Q: What does LAK ΔSCF on r²SCAN geometries give for an O atom (neighbours Ga at 1.90 Å (which has 4 O), Ga at 1.90 Å (4 O), Zn at 2.09 Å (4 O), Zn at 2.20 Å (5 O); 2.72 Å from the defect) at an O vacancy (charge +2; the missing O was bonded to 1 Ga and 3 Zn; nearest metals Zn at 2.1 Å, Zn at 2.6 Å, Zn at 2.7 Å, Ga at 2.9 Å and In at 3.5 Å) in amorphous-phase InGaZnO4 (remark: not checked against measurements; a learned potential made the glass; without the cell's charged background, about 0.2 eV higher per unit of positive charge)?
A: The core-level O 1s binding-energy shift (relative to its element's mean in the defect-free film) is 0.30 eV.

Q: What does HSE06 ΔSCF give for an O atom (bonded to 1 H at 0.98 Å and 2 Si at 1.74 Å; bonded to the added H; 5.2 Å into the amorphous SiO2 from the interface) at interstitial H (charge +1; 5.1 Å into the amorphous SiO2 from the interface) in a stack of SiO2 on Si(111) (remark: atoms' shifts narrowly missed their lab check; one small model of the interface)?
A: The core-level O 1s binding-energy shift (relative to the same atom without the defect) is 4.21 eV.